{"compound": "Mo(s) formation from MoCl4(g) and 2 HCOOH(g) with 2 CO2(g) and 4 HCl(g) as by-products", "method": "optB88-vdW//rev-vdW-DF2", "remark": "this method missed its lab check, putting depositions too far uphill", "electronic energy of reaction [eV]": 0.73, "Gibbs reaction energy at 200 °C, all gases at 1 bar each [eV]": -1.27, "Gibbs reaction energy at 300 °C, all gases at 1 bar each [eV]": -1.61, "Gibbs reaction energy at 400 °C, all gases at 1 bar each [eV]": -1.95}
{"compound": "reaction Nb(CH3)3Cl2(g) + 3 SiH3N(CH3)2(g) → NbSi2(s) + 3 CH3NCH2(g) + SiCl2(g) + 9/2 H2(g) + 3 CH4(g)", "method": "optB88-vdW//rev-vdW-DF2", "remark": "this method missed its lab check, putting depositions too far uphill", "electronic energy of reaction [eV]": 1.54, "Gibbs reaction energy at 200 °C, all gases at 1 bar each [eV]": -3.20, "Gibbs reaction energy at 300 °C, all gases at 1 bar each [eV]": -4.08, "Gibbs reaction energy at 400 °C, all gases at 1 bar each [eV]": -4.96}
{"compound": "reaction 5 TaF5(g) + 37/4 SiCl4(g) + 37/2 H2(g) → Ta5Si3(s) + 25/4 SiF4(g) + 37 HCl(g)", "method": "rev-vdW-DF2", "remark": "this method missed its lab check, putting depositions too far uphill", "electronic energy of reaction [eV]": 18.23, "Gibbs reaction energy at 200 °C, all gases at 1 bar each [eV]": 11.02, "Gibbs reaction energy at 300 °C, all gases at 1 bar each [eV]": 9.47, "Gibbs reaction energy at 400 °C, all gases at 1 bar each [eV]": 7.95}
{"compound": "reaction 2 Ni(PF3)4(g) + SiH3N(CH3)2(g) → Ni2Si(s) + 8 PF3(g) + CH3NCH2(g) + 2 H2(g)", "method": "r2SCAN+rVV10//rev-vdW-DF2", "remark": "this method missed its lab check, putting depositions too far uphill", "electronic energy of reaction [eV]": 5.14, "Gibbs reaction energy at 200 °C, all gases at 1 bar each [eV]": -1.26, "Gibbs reaction energy at 300 °C, all gases at 1 bar each [eV]": -2.43, "Gibbs reaction energy at 400 °C, all gases at 1 bar each [eV]": -3.59}
{"compound": "reaction IrCp(CO)2(g) + 2 Al(CH3)3(g) → IrAl(s) + Al(CH3)2Cp(g) + C2H4(g) + 2 CO(g) + 2 CH4(g)", "method": "rev-vdW-DF2", "remark": "this method missed its lab check, putting depositions too far uphill", "electronic energy of reaction [eV]": -1.30, "Gibbs reaction energy at 200 °C, all gases at 1 bar each [eV]": -2.89, "Gibbs reaction energy at 300 °C, all gases at 1 bar each [eV]": -3.21, "Gibbs reaction energy at 400 °C, all gases at 1 bar each [eV]": -3.51}
{"compound": "the reaction Pt(CH3)3Cp(g) + 2 SiH3Cl(g) → PtSi(s) + CpH(g) + SiCl2(g) + 3/2 C2H4(g) + 4 H2(g)", "method": "r2SCAN+rVV10//rev-vdW-DF2", "remark": "this method missed its lab check, putting depositions too far uphill", "electronic energy of reaction [eV]": 0.54, "Gibbs reaction energy at 200 °C, all gases at 1 bar each [eV]": -2.49, "Gibbs reaction energy at 300 °C, all gases at 1 bar each [eV]": -3.03, "Gibbs reaction energy at 400 °C, all gases at 1 bar each [eV]": -3.57}
{"compound": "the reaction Ni(dmap)2(g) + 2 SiH2I2(g) → NiSi2(s) + 2 CH3N(CH3)CH2C(CH3)O(g) + H2(g) + 4 HI(g)", "system": "dmap: 1-dimethylamino-2-propoxide", "method": "RPBE//rev-vdW-DF2", "remark": "this method missed its lab check, putting depositions too far uphill", "electronic energy of reaction [eV]": 1.66, "Gibbs reaction energy at 200 °C, all gases at 1 bar each [eV]": -1.81, "Gibbs reaction energy at 300 °C, all gases at 1 bar each [eV]": -2.43, "Gibbs reaction energy at 400 °C, all gases at 1 bar each [eV]": -3.05}
{"compound": "reaction Ir(EtCp)(cod)(g) + 27/8 HCHO(g) → Ir(s) + 21/8 cyclo[C(CHCH3)CHCHCHCH](g) + 27/8 H2O(g)", "system": "cod: 1,5-cyclooctadiene", "method": "RPBE//rev-vdW-DF2", "remark": "this method missed its lab check, putting depositions too far uphill", "electronic energy of reaction [eV]": -1.97, "Gibbs reaction energy at 200 °C, all gases at 1 bar each [eV]": -3.49, "Gibbs reaction energy at 300 °C, all gases at 1 bar each [eV]": -3.81, "Gibbs reaction energy at 400 °C, all gases at 1 bar each [eV]": -4.13}